First-principles data

At the rev-vdW-DF2 level, the reaction CCCH2CH2CHO* + O* → CCCH2CH2CO* + OH* on Ir(100) (remark: this method missed its lab check) shows an ETS − EIS, with the reactants adsorbed separately as the initial state of 0.47 eV.

At the optB88-vdW//rev-vdW-DF2 level, the Langmuir–Hinshelwood step Zn(C₂H₅)₂* + WO₂Cl₂* → Zn(C₂H₅)₂Cl* + WO₂Cl* on W(110) (remark: the same calculation in rev-vdW-DF2 missed its lab check; a pose with a barely broken bond is lower; the path's real top is probably higher; only an estimate, as no saddle converged) shows an ETS − EIS, with the reactants adsorbed separately as the initial state of 1.60 eV.

According to optB88-vdW//rev-vdW-DF2, AlH₂_ads + CuI_ads → AlH₂I_ads + Cu_ads on mixed Al/Cu-terminated θ-CuAl₂(101) (remark: the same calculation in rev-vdW-DF2 missed its lab check) has an ETS − EIS, with the reactants adsorbed separately as the initial state of 0.20 eV.

At the r2SCAN+rVV10//rev-vdW-DF2 level, the reaction ZrCp2Cl2* + Al(CH3)3* → ZrCp2Cl* + Al(CH3)3Cl* on Al-terminated D023-ZrAl3(110) (remark: the same calculation in rev-vdW-DF2 missed its lab check; the path may rise further; only an estimate, as no saddle converged) shows an ETS − EIS, with the reactants adsorbed separately as the initial state of 0.83 eV.

At the RPBE//rev-vdW-DF2 level, MoHF₄* + H* → MoF₄* + H₂* on Mo(110) (remark: only an estimate, as no saddle converged; the top lies below the separated reactants or products) shows an ETS − EIS, with the reactants adsorbed separately as the initial state of 0.50 eV.

At the RPBE//rev-vdW-DF2 level, the reaction Rh(cod)(Cp)* + O* → Rh(cod)* + cyclo[CH(O)CHCHCHCH]* on Rh(211) (cod: 1,5-cyclooctadiene) (remark: an adsorbate's ring lies on the surface, and has nearly left its metal; only an estimate, as no saddle converged) shows an ETS − EIS, with the reactants adsorbed separately as the initial state of 1.24 eV.

According to RPBE//rev-vdW-DF2, the reaction Al(CH3CH(CH2)CH3)2* + Ti(N(CH3)2)2Cl2* → Al(CH3CH(CH2)CH3)2Cl* + Ti(N(CH3)2)2Cl* on Al-terminated Al3Ti(110) (remark: close to its periodic image, so may depend on the cell's size; only an estimate, as no saddle converged) has an ETS − EIS, with the reactants adsorbed separately as the initial state of 0.93 eV.

According to rev-vdW-DF2, the reaction Ru(acac)2* + H* → Ru(acac)* + Hacac* on Al/Ru-terminated RuAl(110) (Hacac: acetylacetone (enol), acac: acetylacetonate) (remark: this method missed its lab check; the saddle is only one stage's, and another may be higher; DFT didn't follow the whole path) has an ETS − EIS, with the reactants adsorbed separately as the initial state of 2.23 eV.

At the RPBE//rev-vdW-DF2 level, the reaction Ru(CH2CHCHCH2)(PhEt)* + O* → Ru(cyclo[C(CHCH3)CHCHCHCHCH])(CH2CHCHCH2)* + OH* on Ru(0001) (PhEt: ethylbenzene) (remark: a bond is so stretched that an adsorbate may be little more than its pieces; the barrier may be too low, as DFT didn't follow the whole path; the barrier may be far too high, as the path may not begin at the reactant's lowest pose) shows an ETS − EIS, with the reactants adsorbed separately as the initial state of 1.74 eV.

At the rev-vdW-DF2 level, the reaction Cu(P(CH3)3)(acac)* + O* → Cu(P(CH3)3)* + CH3C(O)2CHC(CH3)O* on Cu(111) (acac: acetylacetonate) (remark: this method missed its lab check; the saddle is only one stage's, and another may be higher; DFT didn't follow the whole path) shows an ETS − EIS, with the reactants adsorbed separately as the initial state of 0.78 eV.

According to RPBE//rev-vdW-DF2, the surface reaction of adsorbed SiH₄ with adsorbed I, giving adsorbed SiH₃ and HI, on Si-terminated tetragonal MoSi₂(112) carrying 5.6 pre-adsorbed I per nm² (slab area 1.24 × 10⁻¹⁴ cm² per cell) (remark: the surface itself rearranges; the layer rearranges into a higher form than its reference, and a lower one may exist; the search may have missed a lower arrangement of the layer) has an ETS − EIS, with the reactants adsorbed separately as the initial state of 1.92 eV.

According to RPBE//rev-vdW-DF2, the step SiN(CH₃)₂* + H* → HN(CH₃)₂* + Si* on Si-terminated HfSi(210) with axes ordered b < c < a has an ETS − EIS, with the reactants adsorbed separately as the initial state of 1.49 eV.

At the r2SCAN+rVV10//rev-vdW-DF2 level, the reaction Ni(Me-amd)2* + O* → Ni(CH3NC(CH3)NCH2)(Me-amd)* + OH* on Ni(111) (Me-amd: N,N'-dimethylacetamidinate) (remark: the same calculation in rev-vdW-DF2 missed its lab check; its magnetic state may differ from rev-vdW-DF2's; the barrier may be too low, as DFT didn't follow the whole path) shows an ETS − EIS, with the reactants adsorbed separately as the initial state of 1.01 eV.

At the r2SCAN+rVV10//rev-vdW-DF2 level, the elementary step MoF₅* + SiH₃* → MoF₄* + SiH₃F* on Si-terminated Mo₅Si₃(110) (remark: the same calculation in rev-vdW-DF2 missed its lab check) shows an ETS − EIS, with the reactants adsorbed separately as the initial state of 1.83 eV.

According to rev-vdW-DF2, Me-amd* + H₂O* → HMe-amd* + OH* on the Co(0001) surface (HMe-amd: N,N'-dimethylacetamidine, Me-amd: N,N'-dimethylacetamidinate) (remark: this method missed its lab check) has an ETS − EIS, with the reactants adsorbed separately as the initial state of 0.26 eV.

At the optB88-vdW//rev-vdW-DF2 level, Hf(NH)Br₃* + H* → Hf(NH)Br₂* + HBr* on HfN(100) (Hf/N termination) (remark: the same calculation in rev-vdW-DF2 missed its lab check; close to its periodic image, so may depend on the cell's size; freeing the products takes more than this barrier; the path's real top is probably higher; probably too high; only an estimate, as no saddle converged; a reactant or product has no intact minimum) shows an ETS − EIS, with the reactants adsorbed separately as the initial state of 3.03 eV.